First-principles data

We ran DFT (LDA) on monoclinic CaInO2I (C2/m) and found that its calculated band gap is 1.8 eV.
When Al2PBi (I-42d) (-1.5% uniaxial strain along [001]) is calculated with r²SCAN+D3(BJ), the calculated band gap is 1.1 eV.
When monoclinic InB3P2Sb2 (C2) is calculated with HSE12, the calculated band gap is 0.8 eV.
When YNi3Cu2 (P6/mmm) (-0.75% biaxial strain in the (0001) plane) is calculated with hybrid DFT (HSE06), the calculated band gap is 0.0 eV.
When orthorhombic HgMg3S2Se2 (Pmm2) is calculated with evGW@r²SCAN, the calculated band gap is 3.1 eV.
We ran rVV10 on monoclinic W2SnS3Se3 (Cm) ((001)-plane biaxial strain: +1.6%) (remark: doubtful: the gap is so narrow that the bands may be crossed or inverted) and found that its calculated band gap is 0.1 eV.
When FrLuTe2 (P63/mmc) is calculated with r²SCAN+SOC, the calculated band gap is 1.4 eV.
When ScCN2F (Cmcm) is calculated with DFT (LDA), the calculated band gap is 1.8 eV.
We ran HSE12s on hexagonal LaCu2Al3 (P6/mmm) and found that its calculated band gap is 0.0 eV.
We ran r²SCAN+D3(BJ) on tetragonal CsRbMg2Sb2 (P4mm) and found that its calculated band gap is 1.3 eV.
Experimentally, TiAl3 (phase not stated) has a band gap of 0 eV (metallic, no gap). We ran WC on tetragonal TiAl3 (P4/mmm) and found that its calculated band gap is 0.0 eV.
We ran DFT (LDA) on hexagonal NbMoPt6 (P-6m2) and found that its calculated band gap is 0.0 eV.
When trigonal SnSi3 (P3m1) is calculated with SCAN, the calculated band gap is 0.2 eV.
When trigonal Sc2AlN3 (P-3m1) ((0001)-plane biaxial strain: -1%) is calculated with DFT (r2SCAN), the calculated band gap is 0.8 eV.
When tetragonal MgB2C2 (I4/mcm) is calculated with hybrid DFT (HSE06), the calculated band gap is 1.5 eV.
When ZrNbMoP3 (R3) (on the lattice of TaNbMoP3) is calculated with DFT (PBEsol), the calculated band gap is 0.0 eV.
We ran hybrid DFT (HSE06) on orthorhombic Pb4Ge3Si3 (Imm2) and found that its calculated band gap is 0.0 eV.
When orthorhombic Hf3Ru (Immm) is calculated with optPBE-vdW, the calculated band gap is 0.0 eV.
We ran DFT (LDA) on BaMg2Cu2 (I4/mmm) (-0.75% uniaxial strain along [001]) and found that its calculated band gap is 0.0 eV.
We ran hybrid DFT (HSE06) on monoclinic VZn (P2_1/m) (at the lattice parameters of VCu) and found that its calculated band gap is 0.0 eV.
When tetragonal Fr2AsOCl4F (I4mm) (uniaxial strain ε = -2.4% along [001]) is calculated with hybrid DFT (HSE06), the calculated band gap is 3.6 eV.
When orthorhombic K2CuI (Cmcm) is calculated with DFT (r2SCAN), the calculated band gap is 0.0 eV.
When Zr2RuGe (P21/m) is calculated with HSEsol, the calculated band gap is 0.0 eV.
When M'-LuTaO4 (P2/c) is calculated with DFT (LDA), the calculated band gap is 4.0 eV.